Simulation summary

At the r2SCAN meta-GGA level, Ti2CrPd9 in P4/mmm shows an average QTAIM charge of Ti of 1.59 e, an average QTAIM charge of Cr of 0.97 e and an average QTAIM charge of Pd of -0.46 e.
At the r2SCAN meta-GGA level, KNaMnH9 in Pnma shows an average QTAIM charge of K of 0.84 e, an average QTAIM charge of Na of 0.87 e, an average QTAIM charge of Mn of 0.75 e and an average QTAIM charge of H of -0.27 e.
At the r2SCAN meta-GGA level, Y3Pd2Au in P2_1/m shows an average QTAIM charge of Y of 1.67 e, an average QTAIM charge of Pd of -1.63 e and an average QTAIM charge of Au of -1.76 e.
At the r2SCAN meta-GGA level, ZnGaAl in C2/m shows an average QTAIM charge of Zn of -0.26 e, an average QTAIM charge of Ga of -0.41 e and an average QTAIM charge of Al of 0.67 e.
At the r2SCAN meta-GGA level, SrCu2P2 in I4/mmm shows an average QTAIM charge of Sr of 1.39 e, an average QTAIM charge of Cu of 0.18 e and an average QTAIM charge of P of -0.88 e.
At the r2SCAN meta-GGA level, Tb2BiO2 in I4/mmm shows an average QTAIM charge of Tb of 2.02 e, an average QTAIM charge of Bi of -1.23 e and an average QTAIM charge of O of -1.40 e.
At the r2SCAN meta-GGA level, Nb6IrSn in Pm-3 shows an average QTAIM charge of Nb of 0.53 e, an average QTAIM charge of Ir of -2.15 e and an average QTAIM charge of Sn of -1.03 e.
According to r2SCAN+U, CuPdPuO6 in P-1 has an average QTAIM charge of Cu of 1.31 e, an average QTAIM charge of Pd of 1.46 e, an average QTAIM charge of Pu of 2.65 e and an average QTAIM charge of O of -0.90 e.
At the r2SCAN meta-GGA level, Ba8Ag2P in C2/m shows an average QTAIM charge of Ba of 0.68 e, an average QTAIM charge of Ag of -1.74 e and an average QTAIM charge of P of -1.93 e.
At the r2SCAN meta-GGA level, Y3Al5 in Cmcm shows an average QTAIM charge of Y of 1.46 e and an average QTAIM charge of Al of -0.88 e.
According to r2SCAN meta-GGA, Sr3Au4Ge4 in Immm has an average QTAIM charge of Sr of 1.44 e, an average QTAIM charge of Au of -0.87 e and an average QTAIM charge of Ge of -0.21 e.
According to r2SCAN meta-GGA, HoNiSb2 in P4/nmm has an average QTAIM charge of Ho of 1.60 e, an average QTAIM charge of Ni of -0.40 e and an average QTAIM charge of Sb of -0.60 e.